First-principles data

Within r2SCAN, a (11-21) slab of Y3Ir2PdSn3 (P-62m) (terminated by 2 Ir, with 2 Y beneath) is found to have a vacuum work function of 3.83 eV.
Within r2SCAN, the (101) surface of MnAu2 (I4/mmm) (ending in Au over Mn) is found to have a vacuum work function of 4.66 eV.
Within r2SCAN, the (0001) surface of Ho2In (P63/mmc) (ending in Ho over HoIn) is found to have a vacuum work function of 2.59 eV.
The (10-11) surface of SrGaAl (P-6m2) (ending in Al over Sr) was studied in r2SCAN, where its vacuum work function equals 3.37 eV.
The (011) surface of CaV4O10 (Aem2) (ending in 5 O over 2 V) was studied in r2SCAN, where its vacuum work function equals 4.89 eV.
A (10-11) slab of PbNb3S6 (P6_3/mcm) (S-terminated, with Nb, S and S beneath) was studied in r2SCAN, where its vacuum work function equals 4.36 eV.
Within r2SCAN, a (110) slab of Th3Si2 (P4/mbm) (terminated by half a layer of Th, with Th beneath) is found to have a vacuum work function of 2.96 eV.
Within r2SCAN, the (101) surface of ScFe4Al8 (I4/mmm) (ending in Al over Fe2Al2) is found to have a vacuum work function of 4.26 eV.
Within r2SCAN, a (0001) slab of Ti2W5 (R-3m) (Ti-terminated, with W beneath) is found to have a vacuum work function of 3.57 eV.
A (001) slab of NaSr2OsO6 (P2_1/c) (terminated by 2 O, with NaOs beneath) was studied in r2SCAN, where its vacuum work function equals 4.80 eV.
Within r2SCAN, the (100) surface of PtHg2 (P4/mmm) (ending in Hg over PtHg) is found to have a vacuum work function of 4.38 eV.
A (101) slab of Nb4Co4Si7 (I4/mmm) (terminated by Si (out of NbSi3), with Si beneath) was studied in r2SCAN, where its vacuum work function equals 4.55 eV.
A (101) slab of Y2NbRu2 (Immm) (Nb-terminated, with Y beneath) was studied in r2SCAN, where its vacuum work function equals 3.16 eV.
A (111) slab of CdPd3O4 (Pm-3n) (Pd3O4-terminated, with Cd beneath) was studied in r2SCAN, where its vacuum work function equals 4.97 eV.
Within r2SCAN, the (10-11) surface of Ti2AlN (R3m) (ending in Al over Ti) is found to have a vacuum work function of 4.48 eV.
Within r2SCAN, a (01-1) slab of Nb3S5 (P1) (terminated by 5 S, with 5 Nb, 5 S and Nb beneath) is found to have a vacuum work function of 6.12 eV.
Within r2SCAN, a (001) slab of Sr2MgZn4Sn3 (P-4m2) (Sr-terminated, with Sn beneath) is found to have a vacuum work function of 2.21 eV.
Within r2SCAN, a (110) slab of BiCu2O4 (I4_1/a) (O-terminated, with 2 Cu beneath) is found to have a vacuum work function of 5.67 eV.
A (11-20) slab of Zr6SiSb2 (P-62m) (terminated by 2 Zr, with SiSb2 beneath) was studied in r2SCAN, where its vacuum work function equals 3.18 eV.
Within r2SCAN+rVV10, a (010) slab of Cu2CdSnTe2Se2 (Fmm2) (Cu2Te2-terminated, with CdSnSe2 beneath) is found to have a vacuum work function of 5.37 eV.
Within r2SCAN, a (101) slab of Hf2Pd (I4/mmm) (Hf-terminated, with Hf beneath) is found to have a vacuum work function of 3.60 eV.
Within r2SCAN, a (001) slab of BaGa4 (I4/mmm) (Ba-terminated, with Ga beneath) is found to have a vacuum work function of 1.95 eV.
Within r2SCAN, the (10-11) surface of Ba6PdAg (P-31c) (ending in Ba over Ba and Ba) is found to have a vacuum work function of 2.27 eV.
The (100) surface of AgGeSeS2 (C2/m) (ending in S over S and Ag) was studied in r2SCAN+rVV10, where its vacuum work function equals 5.51 eV.